First-principles data

Within r2SCAN, the (011) face of LaCo2Si2 (P21/c) (without spin polarization) is found to have a surface energy σ of 1.5 J m-2.